Formula; Space group; System; Functional; Electronic density of states near the Fermi level (within about 0.2 eV) [states/eV per atom]
Ca2PtPd; Fm-3m; (110) surface, 4.9 Å film; HSEsol; 0.363
YSc2PtGa3Ge2; Amm2; -; DFT-r2SCAN; 0.432